Simulation summary

Formula, System, Method, Remark, Areal density of Ga(film)–Ag(electrode) contacts [per nm²], Minimum Ga(film)–Ag(electrode) interatomic distance d_min [Å], Mean interfacial bond length between film Ga and electrode Ag [Å]
"short-circuited metal-insulator-metal stack (metal: Ag(111), insulator: wurtzite GaN(0001))", "8 cation planes thick, fcc Ag strained to fit the film, abrupt single-domain model, at the interface that the polarization points toward", r2SCAN+rVV10, not checked against measurements, 22.8, 2.60, 2.81